{"formula": "4H-carborundum", "case": "complex formed by a vanadium-on-Si substitution and a Cl-on-C substitution, on the quasi-cubic site of C and the quasi-cubic site of Si, net spin 1 μB at charge +3 and 2 μB at charge +2", "xc": "DD-r²SCAN + one-dimensional multiphonon theory with HSE06 coupling", "remark": "other routes probably dominate; the repulsion is overstated; such values missed their lab check badly, and real capture can be far faster", "direct multiphonon hole capture cross-section at room temperature, charge state +2 [cm²]": 3.4e-22}
{"formula": "baddeleyite-type hafnium(IV) oxide", "case": "complex formed by a Cu interstitial defect and a Sc-on-Hf substitution, total magnetization (μB): 0 for q = +2, 1 for q = +1", "xc": "DD-r²SCAN + one-dimensional multiphonon theory with HSE06 coupling", "remark": "the host also self-traps holes; such values missed their lab check badly, and real capture can be far faster", "direct multiphonon hole capture cross-section at room temperature, charge state +1 [cm²]": 2.3e-17}
{"formula": "bixbyite In2O3", "sg": "Ia-3", "case": "Te on O's site, net spin 0 μB at charge +6 and 1 μB at charge +5, in a metastable form at charge +6", "xc": "DD-r²SCAN + one-dimensional multiphonon theory with HSE06 coupling", "remark": "it has rearranged away from the named sites; a lower state was found; one charge is never the lowest (negative U); an unsure charge correction; one vibration describes it poorly; from an extrapolated curve; other routes probably dominate; such values missed their lab check badly, and real capture can be far faster", "direct MPE electron capture cross section at room temperature (initial charge +6) [cm²]": 5.2e-15}
{"formula": "gallium monoarsenide (GaAs)", "case": "complex formed by an As vacancy and a Zn-on-Ga substitution, spin-polarized, total moment 1 μB at charge state +1 and 0 μB at charge state 0, not the lowest-energy structure but a metastable one at charge state 0", "xc": "r²SCAN + one-dimensional multiphonon theory with HSE06 coupling", "remark": "one charge is never the lowest (negative U); one vibration describes it poorly; one charge would lose its carrier to a band; other routes probably dominate; such values missed their lab check badly, and real capture can be far faster", "direct MPE electron capture cross section at room temperature (initial charge +1) [cm²]": 6.7e-17}
{"formula": "tetragonal strontium titanium trioxide", "sg": "I4/mcm", "case": "Co-on-Ti substitution, spin-polarized, total moment 3 μB at charge state 0 and 4 μB at charge state -1, not the lowest-energy structure but a metastable one at charge state 0", "xc": "HSE06 + one-dimensional multiphonon theory", "remark": "depends on the cell's size; may include a distortion of the host itself; such values missed their lab check badly, and real capture can be far faster", "direct MPE electron capture cross section at room temperature (initial charge 0) [cm²]": 7.7e-21, "direct MPE electron capture cross section at 150 K (initial charge 0) [cm²]": 2.6e-21, "direct MPE electron capture cross section at 450 K (initial charge 0) [cm²]": 2.8e-20, "electron capture coefficient Cn at room temperature by direct multiphonon capture, initial charge state 0 [cm³/s]": 8.9e-14, "local Arrhenius activation energy of the electron-capture cross-section σn at about 300 K, trap charge 0 before capture [eV]": 0.07}
{"formula": "rutile TiO2", "sg": "P42/mnm", "case": "Ru on Ti's site, net spin 3 μB at charge +1 and 2 μB at charge 0, in a metastable form at charge +1", "xc": "r²SCAN + one-dimensional multiphonon theory with HSE06 coupling", "remark": "the carrier changes its orbital on the way; depends on the cell's size; from an extrapolated curve; other routes probably dominate; depends on where the coupling is taken; such values missed their lab check badly, and real capture can be far faster", "direct MPE electron capture cross section at room temperature (initial charge +1) [cm²]": 2e-17}
{"formula": "hafnium zirconate (HfZrO4)", "sg": "Pc", "case": "Au-on-Hf substitution, total magnetization (μB): 0 for q = -1, 1 for q = -2", "xc": "HISS + one-dimensional multiphonon theory with HSE06 coupling", "remark": "the host also self-traps holes; other routes probably dominate; depends on where the coupling is taken; such values missed their lab check badly, and real capture can be far faster", "direct multiphonon hole capture cross-section at room temperature, charge state -2 [cm²]": 1.7e-22}
{"formula": "cassiterite (tin(IV) oxide)", "case": "N-on-O substitution, total magnetization (μB): 1 for q = 0, 0 for q = -1", "xc": "HSE06 + one-dimensional multiphonon theory", "remark": "other routes probably dominate; such values missed their lab check badly, and real capture can be far faster", "direct multiphonon hole capture cross-section at room temperature, charge state -1 [cm²]": 7.9e-19, "direct multiphonon hole capture cross-section at 150 K, charge state -1 [cm²]": 1.8e-19, "direct multiphonon hole capture cross-section at 450 K, charge state -1 [cm²]": 4.4e-18, "Cp (300 K, direct multiphonon capture, defect charge q = -1 before capture) [cm³/s]": 7.8e-12, "Ea of the hole-capture cross-section σp(T) around 300 K (initial charge state q = -1) [eV]": 0.09}
{"formula": "α-quartz SiO2", "sg": "P3221", "case": "F on O's site next to a vacancy of O, net spin 0 μB at charge +1 and 1 μB at charge 0", "xc": "HISS + one-dimensional multiphonon theory with HSE06 coupling", "remark": "one vibration describes it poorly; from an extrapolated curve; near or past the s-wave limit, so it only shows fast capture; depends on where the coupling is taken; such values missed their lab check badly, and real capture can be far faster", "direct MPE electron capture cross section at room temperature (initial charge +1) [cm²]": 1.4e-13}
{"formula": "monoclinic ZrO2", "sg": "P21/c", "case": "vanadium (V, which isn't a vacancy) on Zr's site, net spin 1 μB at charge 0 and 2 μB at charge -1", "xc": "HSE06 + one-dimensional multiphonon theory", "remark": "the carrier changes its orbital on the way; from an extrapolated curve; such values missed their lab check badly, and real capture can be far faster", "direct MPE electron capture cross section at room temperature (initial charge 0) [cm²]": 4.9e-18, "direct MPE electron capture cross section at 150 K (initial charge 0) [cm²]": 1.6e-18, "direct MPE electron capture cross section at 450 K (initial charge 0) [cm²]": 1.7e-17, "electron capture coefficient Cn at room temperature by direct multiphonon capture, initial charge state 0 [cm³/s]": 3.3e-11, "local Arrhenius activation energy of the electron-capture cross-section σn at about 300 K, trap charge 0 before capture [eV]": 0.07}
{"formula": "aluminium nitride (AlN)", "case": "Li-on-Al substitution, total magnetization (μB): 2 for q = 0, 1 for q = -1", "xc": "HSE06 + one-dimensional multiphonon theory", "remark": "the carrier changes its orbital on the way; from an extrapolated curve; such values missed their lab check badly, and real capture can be far faster", "direct multiphonon hole capture cross-section at room temperature, charge state -1 [cm²]": 1.3e-14, "direct multiphonon hole capture cross-section at 150 K, charge state -1 [cm²]": 2.4e-14, "direct multiphonon hole capture cross-section at 450 K, charge state -1 [cm²]": 9.9e-15, "Cp (300 K, direct multiphonon capture, defect charge q = -1 before capture) [cm³/s]": 1.2e-07, "Ea of the hole-capture cross-section σp(T) around 300 K (initial charge state q = -1) [eV]": -0.02}
{"formula": "zinc-blende ZnS", "sg": "F-43m", "case": "H interstitial defect, total magnetization (μB): 1 for q = 0, 0 for q = -1", "xc": "DD-r²SCAN + one-dimensional multiphonon theory with HSE06 coupling", "remark": "one charge is never the lowest (negative U); from an extrapolated curve; other routes probably dominate; such values missed their lab check badly, and real capture can be far faster", "direct multiphonon hole capture cross-section at room temperature, charge state -1 [cm²]": 1.2e-21}